Relaxed structures from a DFT study of Mg on Ga's site in GaAl3P4 (P-43m)

They can include metastable forms and reference structures, such as a clean host or a free molecule. Learned potentials proposed many of the starting structures, and made any amorphous part.

A periodic cell (Al18Ga5MgP24, charge -1), relaxed in r2SCAN with forces of up to 0.12 eV/Å left:
48
Lattice="-5.4726 -5.4726 5.4726 -5.4726 5.4726 5.4726 -5.4726 0 -10.9453" pbc="T T T"
P -6.829 1.353 -6.863
Al -8.2 -2.723 -5.454
Ga -5.457 0.005 -5.5
Al -8.199 2.72 -5.504
P -6.817 -1.346 -4.112
P -9.575 1.374 -4.108
P -12.364 4.037 -4.052
P -9.517 -4.039 -4.046
Al -10.926 -2.722 -2.733
Al -5.472 -2.728 -2.734
Al -13.674 -0.026 -2.737
Al -8.211 0.003 -2.746
Al -2.738 0.027 -2.749
Al -10.97 2.717 -2.728
P -6.832 -4.097 -1.352
P -4.086 -1.375 -1.381
P -9.582 -1.342 -1.353
P -6.84 1.376 -1.384
P -9.568 4.091 -1.383
P -12.32 1.353 -1.347
Al -8.207 -2.719 -0.003
Ga -10.956 0.003 0.024
Ga -5.46 0.003 -0.031
Al -8.207 2.736 -0.003
P -9.583 -4.096 1.346
P -6.833 -1.34 1.345
P -4.097 1.354 1.34
P -12.329 -1.375 1.373
P -9.575 1.375 1.377
P -6.848 4.093 1.377
Al -10.943 -2.727 2.727
Al -5.49 -2.721 2.726
Al -13.677 0.025 2.744
Al -8.203 0.004 2.739
Al -2.743 -0.026 2.729
Al -5.444 2.719 2.722
P -6.896 -4.04 4.04
P -4.051 4.04 4.048
P -4.109 -1.368 4.11
P -9.597 -1.346 4.105
P -6.84 1.375 4.101
Al -8.214 -2.724 5.447
Mg -5.472 -5.467 5.473
Ga -10.957 0.004 5.494
Ga -5.471 -0.003 5.469
Al -8.216 2.721 5.497
P -6.832 -1.368 6.828
P -9.587 1.354 6.856

A periodic cell (Al18Ga5MgP24, charge +1), relaxed in r2SCAN with forces of up to 0.11 eV/Å left:
48
Lattice="-5.4726 -5.4726 5.4726 -5.4726 5.4726 5.4726 -5.4726 0 -10.9453" pbc="T T T"
P -6.886 1.354 -6.865
Al -8.111 -2.78 -5.596
Ga -5.478 -0.014 -5.52
Ga -10.943 0 -5.421
Al -8.107 2.792 -5.389
P -9.309 -4.579 -4.584
P -6.832 -1.403 -4.15
P -4.126 1.343 -4.165
P -9.523 1.383 -4.138
Al -8.17 -0.009 -2.79
Al -2.817 0.023 -2.753
Al -10.851 2.762 -2.768
Al -11.059 -2.719 -2.72
Al -13.627 0.12 -2.669
Al -5.381 2.686 -2.703
P -9.53 -1.434 -1.464
P -6.845 -4.092 -1.408
P -12.128 1.389 -1.412
P -6.835 1.369 -1.389
P -9.526 4.14 -1.406
P -4.119 -1.367 -1.348
P -14.814 -0.85 -0.836
Al -8.202 -2.759 -0.022
Ga -10.88 -0.042 -0.026
Ga -5.514 0.012 0.001
Mg -0.585 -0.004 0.011
Al -8.209 2.736 -0.028
P -6.867 -1.35 1.349
P -9.544 1.365 1.349
P -12.132 -1.43 1.405
P -4.122 1.401 1.419
P -6.887 4.139 1.376
P -1.563 -1.525 1.564
Al -5.525 -2.712 2.73
Al -13.555 -0.087 2.681
Al -8.214 0.003 2.744
Al -5.674 2.644 2.662
Al -10.929 2.733 2.713
Al -2.838 -0.039 2.808
P -7.062 -3.933 3.974
P -9.611 -1.318 4.128
P -4.171 -1.402 4.163
P -6.876 1.371 4.186
Al -8.286 -2.667 5.482
Ga -10.992 0.014 5.464
Al -8.305 2.705 5.544
P -6.893 -1.349 6.868
P -9.65 1.329 6.886

A periodic cell (Al18Ga5MgP24, charge +2, atomic moments summing to 0.5 μB), relaxed in r2SCAN with forces of up to 0.13 eV/Å left:
48
Lattice="-5.4726 -5.4726 5.4726 -5.4726 5.4726 5.4726 -5.4726 0 -10.9453" pbc="T T T"
P -6.884 1.374 -6.851
Al -8.116 -2.772 -5.578
Ga -5.486 -0.022 -5.513
Ga -10.953 0.008 -5.406
Al -8.13 2.805 -5.381
P -9.357 -4.527 -4.534
P -4.123 1.358 -4.162
P -12.352 -1.359 -4.06
P -6.834 -1.4 -4.143
P -9.53 1.381 -4.128
Al -11.014 -2.785 -2.771
Al -8.17 -0.011 -2.782
Al -2.832 -0.026 -2.775
Al -10.849 2.761 -2.761
Al -13.634 0.107 -2.656
Al -5.402 2.691 -2.708
P -9.533 -1.45 -1.478
P -4.126 -1.378 -1.351
P -12.148 1.385 -1.398
P -6.836 1.368 -1.383
P -9.535 4.142 -1.397
P -14.866 -0.826 -0.819
Al -8.199 -2.757 -0.033
Ga -10.877 -0.057 -0.039
Ga -5.506 0.015 -0.006
Mg -0.645 0.016 0.009
Al -8.214 2.727 -0.032
P -6.868 -1.346 1.34
P -9.548 1.358 1.34
P -12.15 -1.415 1.403
P -4.12 1.395 1.421
P -6.878 4.134 1.363
P -1.6 -1.536 1.588
Al -5.496 -2.702 2.707
Al -13.568 -0.081 2.692
Al -8.208 0.007 2.736
Al -5.683 2.632 2.653
Al -10.932 2.721 2.704
Al -2.848 -0.016 2.835
P -7.12 -3.882 3.916
P -9.606 -1.318 4.112
P -12.315 1.376 4.062
P -4.179 -1.405 4.178
P -6.875 1.367 4.185
Al -8.299 -2.642 5.517
Ga -10.994 0.013 5.453
Al -8.31 2.694 5.523
P -9.639 1.317 6.884

A periodic cell (Al36Ga11MgP48, charge -1), relaxed in r2SCAN:
96
Lattice="5.4726 10.9453 5.4726 5.4726 5.4726 -10.9453 -5.4726 10.9453 -5.4726" pbc="T T T"
P 1.366 15.046 -12.324
Al 2.729 13.681 -10.953
Ga -0.002 16.415 -10.955
Al 2.736 19.153 -10.946
P 4.103 9.567 -9.578
P 1.371 12.309 -9.58
P -1.369 15.045 -9.58
P 4.108 15.038 -9.583
P 1.37 17.782 -9.575
P 4.105 20.519 -9.578
Al 5.495 8.213 -8.2
Al 2.737 10.933 -8.216
Al -0.003 13.669 -8.213
Al 5.477 13.677 -8.203
Al 2.742 16.406 -8.216
Al 5.476 19.151 -8.211
Al 2.736 21.884 -8.206
Al 5.444 24.614 -8.202
P 4.096 6.84 -6.852
P 1.37 15.04 -6.855
P 1.368 9.572 -6.842
P 6.837 9.593 -6.823
P -1.378 12.313 -6.849
P 4.096 12.309 -6.844
P 6.848 15.041 -6.842
P 4.104 17.78 -6.848
P 1.366 20.516 -6.842
P 6.831 20.532 -6.846
P 4.096 23.244 -6.825
Al 2.733 8.196 -5.476
Ga -0.01 10.941 -5.476
Ga 5.462 10.943 -5.46
Al 2.735 13.678 -5.475
Ga 0.013 16.416 -5.484
Ga 5.483 16.413 -5.473
Al 2.746 19.153 -5.475
Al 8.203 19.154 -5.498
Ga 5.473 21.885 -5.479
Al -2.728 13.685 -5.45
Al 8.198 13.666 -5.444
P 1.366 6.837 -4.101
P -1.378 9.573 -4.107
P 4.091 9.568 -4.103
P 1.369 12.31 -4.105
P 6.819 12.297 -4.091
P 4.104 15.044 -4.106
P -1.35 15.065 -4.11
P 1.382 17.77 -4.127
P 6.851 17.783 -4.101
P 4.127 20.516 -4.12
P -4.042 12.378 -4.042
P 9.51 14.98 -4.041
Al 2.73 5.46 -2.737
Al -0.008 8.208 -2.743
Al 5.471 8.204 -2.738
Al 2.728 10.935 -2.732
Al -2.733 10.965 -2.733
Al 0 13.68 -2.737
Al 5.472 13.681 -2.727
Al -2.73 16.415 -2.731
Al 2.74 16.411 -2.737
Al 8.199 16.383 -2.728
Al 0.029 19.138 -2.748
Al 5.476 19.143 -2.743
Al 2.745 21.855 -2.746
P 1.368 4.094 -1.371
P -1.374 6.84 -1.374
P 4.101 6.837 -1.377
P 1.364 9.565 -1.365
P -1.359 12.314 -1.36
P 4.097 12.308 -1.372
P 1.368 15.046 -1.368
P -1.373 17.795 -1.373
P 4.121 17.77 -1.376
P 1.432 20.453 -1.436
P 6.827 15.044 -1.346
Ga -0.002 5.463 -0.002
Al 2.743 8.205 0.005
Ga 0 10.947 0
Ga 5.471 10.941 0.009
Al 2.735 13.678 0.003
Al 8.201 13.67 0.005
Ga 0 16.427 0
Ga 5.467 16.412 0.001
Al 2.744 19.142 -0.029
Mg 0.001 21.882 0.001
P 1.37 6.838 1.369
P 4.104 9.569 1.375
P 1.359 12.309 1.359
P 6.843 12.308 1.378
P 4.1 15.06 1.358
P 1.371 17.795 1.37
Al 2.734 10.961 2.733
Al 5.448 13.681 2.729
Al 2.729 16.413 2.729
P 4.043 12.372 4.042

A periodic cell (Al18Ga5MgP24, charge -1), relaxed in HSE06 with forces of up to 0.10 eV/Å left:
48
Lattice="-5.4726 -5.4726 5.4726 -5.4726 5.4726 5.4726 -5.4726 0 -10.9453" pbc="T T T"
P -6.829 1.353 -6.863
Al -8.2 -2.723 -5.454
Ga -5.457 0.005 -5.5
Al -8.199 2.72 -5.504
P -6.817 -1.346 -4.112
P -9.575 1.374 -4.108
P -12.364 4.037 -4.052
P -9.517 -4.039 -4.046
Al -10.926 -2.722 -2.733
Al -5.472 -2.728 -2.734
Al -13.674 -0.026 -2.737
Al -8.211 0.003 -2.746
Al -2.738 0.027 -2.749
Al -10.97 2.717 -2.728
P -6.832 -4.097 -1.352
P -4.086 -1.375 -1.381
P -9.582 -1.342 -1.353
P -6.84 1.376 -1.384
P -9.568 4.091 -1.383
P -12.32 1.353 -1.347
Al -8.207 -2.719 -0.003
Ga -10.956 0.003 0.024
Ga -5.46 0.003 -0.031
Al -8.207 2.736 -0.003
P -9.583 -4.096 1.346
P -6.833 -1.34 1.345
P -4.097 1.354 1.34
P -12.329 -1.375 1.373
P -9.575 1.375 1.377
P -6.848 4.093 1.377
Al -10.943 -2.727 2.727
Al -5.49 -2.721 2.726
Al -13.677 0.025 2.744
Al -8.203 0.004 2.739
Al -2.743 -0.026 2.729
Al -5.444 2.719 2.722
P -6.896 -4.04 4.04
P -4.051 4.04 4.048
P -4.109 -1.368 4.11
P -9.597 -1.346 4.105
P -6.84 1.375 4.101
Al -8.214 -2.724 5.447
Mg -5.472 -5.467 5.473
Ga -10.957 0.004 5.494
Ga -5.471 -0.003 5.469
Al -8.216 2.721 5.497
P -6.832 -1.368 6.828
P -9.587 1.354 6.856

A periodic cell (Al18Ga5MgP24, net moment 1 μB), relaxed in HSE06 with forces of up to 0.17 eV/Å left:
48
Lattice="-5.4726 -5.4726 5.4726 -5.4726 5.4726 5.4726 -5.4726 0 -10.9453" pbc="T T T"
P -9.512 4.04 -6.9
P -6.828 1.347 -6.846
Al -8.176 -2.704 -5.494
Ga -5.447 -0.004 -5.485
Al -8.203 2.713 -5.499
P -6.823 -1.349 -4.102
P -9.575 1.372 -4.106
P -9.483 -3.975 -4.016
P -12.371 4.037 -4.045
Al -10.967 -2.704 -2.715
Al -8.209 0.01 -2.747
Al -2.73 -0.006 -2.737
Al -10.966 2.713 -2.732
P -6.849 -4.088 -1.371
P -4.092 -1.383 -1.373
P -9.572 -1.346 -1.361
P -12.32 1.346 -1.362
P -6.835 1.372 -1.374
P -9.573 4.083 -1.375
Al -8.208 -2.719 -0.001
Ga -10.957 -0.002 0.015
Ga -5.455 0.001 -0.026
Al -8.206 2.727 -0.001
P -9.57 -4.092 1.361
P -12.32 -1.384 1.364
P -6.839 -1.342 1.35
P -9.579 1.37 1.366
P -4.095 1.352 1.355
P -6.844 4.09 1.373
Al -10.947 -2.735 2.731
Al -5.461 -2.707 2.71
Al -13.68 -0.023 2.738
Al -8.205 0.009 2.739
Al -2.737 -0.028 2.736
Al -10.938 2.739 2.733
Al -5.45 2.717 2.728
P -6.913 -3.985 4.028
P -4.112 -1.357 4.109
P -9.596 -1.347 4.093
P -6.843 1.374 4.1
Al -8.236 -2.707 5.474
Ga -10.969 -0.006 5.476
Ga -5.472 0.006 5.468
Al -8.211 2.716 5.495
Mg -5.472 5.455 5.471
P -6.836 -1.356 6.825
P -9.595 1.35 6.839
Al -8.208 -0.026 8.2

A periodic cell (Al18Ga5MgP24, charge +1), relaxed in HSE06 with forces of up to 0.11 eV/Å left:
48
Lattice="-5.4726 -5.4726 5.4726 -5.4726 5.4726 5.4726 -5.4726 0 -10.9453" pbc="T T T"
P -7.032 -1.526 -9.381
P -6.894 1.352 -6.863
Al -8.109 -2.79 -5.602
Ga -5.482 -0.018 -5.517
Ga -10.941 0.001 -5.42
Al -8.103 2.803 -5.388
P -9.311 -4.574 -4.583
P -6.846 -1.408 -4.152
P -4.121 1.34 -4.17
P -9.518 1.389 -4.143
Al -8.175 -0.006 -2.791
Al -10.839 2.771 -2.77
Al -11.072 -2.715 -2.718
Al -2.818 0.025 -2.749
Al -13.622 0.123 -2.655
Al -5.371 2.675 -2.694
P -9.53 -1.441 -1.471
P -6.852 -4.09 -1.415
P -4.121 -1.372 -1.353
P -12.112 1.393 -1.416
P -6.843 1.37 -1.386
P -9.519 4.147 -1.401
P -14.813 -0.84 -0.824
Al -8.201 -2.756 -0.02
Ga -10.876 -0.049 -0.027
Ga -5.501 0.018 -0.004
Mg -0.583 0.002 0.015
Al -8.216 2.733 -0.023
P -6.857 -1.347 1.342
P -12.122 -1.437 1.417
P -9.551 1.359 1.353
P -4.117 1.407 1.422
P -6.891 4.141 1.376
Al -5.694 2.623 2.65
Al -5.515 -2.711 2.721
Al -13.556 -0.087 2.673
Al -8.209 0.002 2.738
Al -10.934 2.736 2.709
Al -2.845 -0.045 2.808
P -7.052 -3.929 3.969
P -9.608 -1.311 4.125
P -4.172 -1.409 4.169
P -6.887 1.369 4.195
Al -8.287 -2.668 5.475
Ga -10.994 0.018 5.463
Al -8.313 2.709 5.549
P -6.901 -1.346 6.867
P -9.643 1.316 6.89

A periodic cell (Al18Ga5MgP24, charge +2, net moment 1 μB), relaxed in HSE06 with forces of up to 0.11 eV/Å left:
48
Lattice="-5.4726 -5.4726 5.4726 -5.4726 5.4726 5.4726 -5.4726 0 -10.9453" pbc="T T T"
P -9.647 -1.41 -6.755
P -6.889 1.376 -6.846
Al -8.104 -2.779 -5.582
Ga -5.488 -0.024 -5.508
Ga -10.944 -0.001 -5.4
Al -8.137 2.828 -5.392
P -9.347 -4.517 -4.54
P -6.844 -1.4 -4.141
P -9.526 1.397 -4.138
P -4.109 1.357 -4.147
P -12.35 -1.352 -4.033
Al -11.02 -2.785 -2.756
Al -2.844 -0.067 -2.776
Al -8.188 -0.011 -2.789
Al -10.843 2.789 -2.779
Al -5.412 2.677 -2.7
Al -13.62 0.125 -2.625
P -9.537 -1.46 -1.479
P -12.118 1.411 -1.411
P -6.853 1.358 -1.383
P -9.529 4.157 -1.401
P -4.136 -1.399 -1.348
P -14.86 -0.773 -0.79
Al -8.197 -2.759 -0.032
Ga -10.874 -0.054 -0.045
Ga -5.503 0.006 -0.016
Mg -0.631 0.035 -0.002
Al -8.235 2.725 -0.041
P -6.869 -1.353 1.348
P -9.551 1.348 1.346
P -12.147 -1.414 1.409
P -4.118 1.373 1.423
P -6.881 4.119 1.352
P -1.591 -1.504 1.562
Al -5.733 2.559 2.603
Al -5.452 -2.687 2.687
Al -13.568 -0.067 2.687
Al -8.212 0.004 2.742
Al -10.94 2.718 2.697
Al -2.845 -0.033 2.845
P -7.154 -3.833 3.864
P -9.596 -1.341 4.11
P -12.309 1.374 4.068
P -6.885 1.356 4.201
Ga -10.982 0.008 5.459
Al -8.312 2.7 5.539
Al -8.303 -2.634 5.559
P -9.623 1.297 6.885

A periodic cell (Al18Ga5MgP24, charge -1), relaxed in DD-RSH-CAM:
48
Lattice="-5.4726 -5.4726 5.4726 -5.4726 5.4726 5.4726 -5.4726 0 -10.9453" pbc="T T T"
P -6.834 1.358 -6.867
Al -8.2 -2.723 -5.454
Ga -5.457 0.004 -5.501
Al -8.199 2.721 -5.504
P -6.822 -1.351 -4.106
P -9.57 1.379 -4.103
P -9.511 -4.034 -4.041
P -12.37 4.032 -4.046
Al -10.926 -2.722 -2.733
Al -5.473 -2.729 -2.733
Al -13.674 -0.025 -2.737
Al -8.211 0.004 -2.746
Al -2.738 0.028 -2.749
Al -10.97 2.717 -2.728
P -6.838 -4.092 -1.356
P -4.08 -1.381 -1.387
P -9.576 -1.348 -1.359
P -12.325 1.358 -1.352
P -6.845 1.381 -1.389
P -9.561 4.085 -1.389
Al -8.207 -2.718 -0.003
Ga -10.955 0.002 0.023
Ga -5.46 0.002 -0.032
Al -8.207 2.737 -0.002
P -4.091 1.359 1.345
P -9.578 -4.091 1.351
P -12.335 -1.38 1.379
P -6.839 -1.346 1.351
P -9.57 1.38 1.382
P -6.854 4.088 1.383
Al -10.943 -2.727 2.727
Al -5.49 -2.721 2.726
Al -13.677 0.026 2.744
Al -8.203 0.005 2.739
Al -2.743 -0.025 2.729
Al -5.445 2.719 2.722
P -6.902 -4.034 4.035
P -4.045 4.034 4.042
P -9.59 -1.352 4.099
P -4.103 -1.374 4.103
P -6.845 1.381 4.097
Al -8.214 -2.723 5.447
Mg -5.471 -5.468 5.472
Ga -10.957 0.003 5.493
Ga -5.471 -0.004 5.468
Al -8.217 2.721 5.497
P -6.838 -1.373 6.834
P -9.582 1.36 6.861

A periodic cell (Al18Ga5MgP24, net moment 1 μB), relaxed in DD-RSH-CAM with forces of up to 0.15 eV/Å left:
48
Lattice="-5.4726 -5.4726 5.4726 -5.4726 5.4726 5.4726 -5.4726 0 -10.9453" pbc="T T T"
P -9.517 4.045 -6.895
P -6.832 1.349 -6.847
Al -8.177 -2.706 -5.496
Ga -5.447 -0.004 -5.484
Al -8.206 2.715 -5.5
P -6.827 -1.354 -4.1
P -9.572 1.375 -4.104
P -12.366 4.043 -4.05
P -9.485 -3.976 -4.017
Al -10.97 -2.706 -2.716
Al -8.209 0.01 -2.747
Al -2.727 -0.008 -2.735
Al -10.967 2.716 -2.735
P -6.854 -4.086 -1.376
P -9.57 -1.351 -1.366
P -4.089 -1.386 -1.375
P -12.322 1.348 -1.367
P -6.837 1.374 -1.376
P -9.572 4.08 -1.377
Al -8.208 -2.719 -0.001
Ga -10.957 -0.003 0.014
Ga -5.455 0 -0.025
Al -8.206 2.728 -0.001
P -9.565 -4.091 1.366
P -12.322 -1.388 1.365
P -6.841 -1.346 1.355
P -9.577 1.372 1.368
P -4.093 1.355 1.36
P -6.846 4.087 1.375
Al -10.947 -2.735 2.731
Al -5.459 -2.708 2.712
Al -13.682 -0.025 2.735
Al -8.205 0.009 2.739
Al -2.735 -0.028 2.733
Al -10.938 2.739 2.732
Al -5.45 2.72 2.731
P -6.91 -3.987 4.031
P -9.592 -1.351 4.092
P -4.108 -1.359 4.106
P -6.846 1.377 4.097
Al -8.235 -2.709 5.475
Ga -10.969 -0.006 5.475
Ga -5.473 0.006 5.468
Al -8.209 2.718 5.496
Mg -5.472 5.457 5.471
P -6.84 -1.358 6.828
P -9.591 1.353 6.84
Al -8.211 -0.025 8.202

A periodic cell (Al18Ga5MgP24, charge +1), relaxed in DD-RSH-CAM with forces of up to 0.12 eV/Å left:
48
Lattice="-5.4726 -5.4726 5.4726 -5.4726 5.4726 5.4726 -5.4726 0 -10.9453" pbc="T T T"
P -7.028 -1.522 -9.383
P -6.899 1.356 -6.865
Al -8.112 -2.792 -5.604
Ga -5.484 -0.017 -5.517
Ga -10.942 0.001 -5.418
Al -8.105 2.806 -5.389
P -9.315 -4.57 -4.581
P -6.851 -1.412 -4.151
P -4.118 1.34 -4.166
P -9.515 1.392 -4.142
Al -8.176 -0.006 -2.792
Al -10.836 2.775 -2.773
Al -11.072 -2.72 -2.723
Al -2.815 0.024 -2.746
Al -13.624 0.123 -2.653
Al -5.37 2.674 -2.693
P -9.529 -1.447 -1.477
P -6.857 -4.087 -1.419
P -4.119 -1.374 -1.355
P -12.113 1.399 -1.422
P -6.845 1.371 -1.389
P -9.516 4.147 -1.402
P -14.818 -0.843 -0.828
Al -8.202 -2.756 -0.02
Ga -10.878 -0.051 -0.03
Ga -5.5 0.02 -0.001
Mg -0.58 0 0.016
Al -8.216 2.732 -0.023
P -6.859 -1.351 1.345
P -12.124 -1.44 1.42
P -9.551 1.36 1.355
P -4.115 1.414 1.429
P -6.894 4.139 1.377
Al -5.514 -2.714 2.723
Al -13.558 -0.086 2.671
Al -8.209 0.001 2.738
Al -5.693 2.629 2.656
Al -10.934 2.737 2.709
Al -2.843 -0.045 2.807
P -7.045 -3.933 3.975
P -9.605 -1.315 4.124
P -4.169 -1.411 4.167
P -6.89 1.37 4.194
Al -8.284 -2.67 5.476
Ga -10.995 0.019 5.461
Al -8.311 2.711 5.55
P -6.906 -1.348 6.871
P -9.64 1.319 6.891

A periodic cell (Al18Ga5MgP24, charge +2, net moment 1 μB), relaxed in DD-RSH-CAM with forces of up to 0.12 eV/Å left:
48
Lattice="-5.4726 -5.4726 5.4726 -5.4726 5.4726 5.4726 -5.4726 0 -10.9453" pbc="T T T"
Al -8.313 -0.038 -8.1
P -6.896 1.382 -6.851
P -9.644 -1.414 -6.76
Al -8.097 -2.773 -5.579
Ga -5.492 -0.021 -5.513
Ga -10.949 -0.003 -5.401
Al -8.14 2.829 -5.388
P -9.338 -4.51 -4.536
P -6.84 -1.4 -4.133
P -9.527 1.398 -4.135
P -4.111 1.357 -4.148
P -12.36 -1.356 -4.032
Al -11.017 -2.791 -2.765
Al -2.841 -0.063 -2.775
Al -8.187 -0.012 -2.788
Al -10.852 2.79 -2.783
Al -5.414 2.677 -2.706
Al -13.621 0.127 -2.622
P -9.53 -1.469 -1.482
P -4.13 -1.402 -1.354
P -12.121 1.415 -1.412
P -6.856 1.363 -1.39
P -9.53 4.152 -1.409
P -14.857 -0.753 -0.771
Al -8.194 -2.762 -0.028
Ga -10.873 -0.055 -0.048
Ga -5.505 0.005 -0.024
Mg -0.624 0.044 0.002
Al -8.235 2.725 -0.044
P -6.871 -1.353 1.348
P -9.546 1.349 1.347
P -12.15 -1.413 1.409
P -4.117 1.367 1.424
P -6.888 4.116 1.355
P -1.581 -1.491 1.552
Al -5.746 2.542 2.591
Al -5.458 -2.688 2.689
Al -13.564 -0.068 2.693
Al -8.215 -0.002 2.744
Al -10.938 2.714 2.698
P -7.151 -3.835 3.87
P -9.599 -1.348 4.111
P -12.308 1.376 4.069
P -6.894 1.353 4.2
Ga -10.982 0.009 5.466
Al -8.306 2.705 5.543
Al -8.305 -2.639 5.563
P -9.619 1.306 6.889
